{"formula": "Pt2Bi3Br2 (platinum bismuth bromide)", "sg": "R-3m", "xc": "RPBE", "remark": "on (0001)", "potential of zero charge in RPBE [V]": 1.18, "double layer's capacitance in RPBE [μF/cm²]": 10.9}
{"formula": "GaSn4Bi intermetallic", "sg": "P-3m1", "xc": "RPBE", "remark": "on (01−12)", "potential of zero charge in RPBE [V]": -0.71, "double layer's capacitance in RPBE [μF/cm²]": 14.9}
{"formula": "CoGe2As4", "sg": "P-3m1", "xc": "RPBE", "remark": "on (0001)", "potential of zero charge in RPBE [V]": 0.24, "double layer's capacitance in RPBE [μF/cm²]": 12.4}
{"formula": "NiCd intermetallic", "sg": "Cmcm", "xc": "RPBE", "remark": "on (010)", "potential of zero charge in RPBE [V]": -0.79, "double layer's capacitance in RPBE [μF/cm²]": 18.7}
{"formula": "PdAg4Au7 intermetallic", "sg": "P-3m1", "xc": "RPBE", "remark": "on (0001)", "potential of zero charge in RPBE [V]": 0.35, "double layer's capacitance in RPBE [μF/cm²]": 13.9}
{"formula": "In3Se4S", "sg": "Cm", "xc": "RPBE", "remark": "on (001)", "potential of zero charge in RPBE [V]": 1.19, "double layer's capacitance in RPBE [μF/cm²]": 12.0}
{"formula": "NaCo12Ni8InGaB6", "sg": "F-43m", "xc": "RPBE", "remark": "on (111)", "potential of zero charge in RPBE [V]": -0.57, "double layer's capacitance in RPBE [μF/cm²]": 14.3}
{"formula": "Au7Al4S10 (gold aluminum sulfide)", "sg": "Ibam", "xc": "RPBE", "remark": "on (010)", "potential of zero charge in RPBE [V]": 0.40, "double layer's capacitance in RPBE [μF/cm²]": 11.1}
{"formula": "MgSn2Te4", "sg": "R-3m", "xc": "RPBE", "remark": "on (0001)", "potential of zero charge in RPBE [V]": 0.11, "double layer's capacitance in RPBE [μF/cm²]": 13.3}
{"formula": "Bi7Mg5Te16 (bismuth magnesium telluride)", "sg": "R3m", "xc": "RPBE", "remark": "on (0001)", "potential of zero charge in RPBE [V]": 0.53, "double layer's capacitance in RPBE [μF/cm²]": 13.3}
{"formula": "PtTe (platinum telluride)", "sg": "R-3m", "xc": "RPBE", "remark": "on (0001)", "potential of zero charge in RPBE [V]": -0.27, "double layer's capacitance in RPBE [μF/cm²]": 13.8}
{"formula": "BiSnSe3 (bismuth tin selenide)", "sg": "P21/m", "xc": "RPBE", "remark": "on (001)", "potential of zero charge in RPBE [V]": 0.38, "double layer's capacitance in RPBE [μF/cm²]": 12.6}
{"formula": "PtAuSn2", "sg": "P-3m1", "xc": "RPBE", "remark": "on (10−10)", "potential of zero charge in RPBE [V]": -0.44, "double layer's capacitance in RPBE [μF/cm²]": 17.9}
{"formula": "KNi20N4 (potassium nickel nitride)", "sg": "P4/mmm", "xc": "RPBE", "remark": "on (001)", "potential of zero charge in RPBE [V]": -1.94, "double layer's capacitance in RPBE [μF/cm²]": 8.9}